| Compound | Space group | Case | Functional | Remark | Result |
|---|---|---|---|---|---|
| Li2HgSnTe4 | I-42m | Pb substituting for Sn, 1 in 4 | DFT-r2SCAN | - | calculated largest E_g near the Fermi energy 0.481 eV; calculated ε(lowest unoccupied) − ε(highest occupied) 0.481 eV |
| orthorhombic GdVO3(001) slab | #62 | thickness t = 10.5 Å | DFT-PBEsol | not the ground state | magnetic moment per atom 1.8 μ_B/atom |
| tetragonal BaZnTiSe4 | #125 | - | HISS | - | calculated bandgap energy 3.0 eV |
| tetragonal Mg2CdZnO4 | #121 | - | vdW-DF2 | - | calculated bandgap energy 1.5 eV |